{"formula": "zincblende SiC", "case": "Si_i center, 3C polytype, charge +3, spin 1/2, about C3v symmetry, nucleus: C with 4 Si at 1.87 to 1.91 Å, 4.73 Å from the atom with the most spin, mean of 3 alike", "xc": "HSE06 hybrid DFT", "remark": "the cell is far too small for this state", "isotropic ¹³C hyperfine coupling a [MHz]": 22.6, "axial ¹³C hyperfine coupling b (A∥ = a + 2b) [MHz]": 0.04, "net spin on the atom (in its Voronoi cell) [electrons]": 0.004, "net s spin on the atom (in its PAW sphere) [electrons]": 0.003}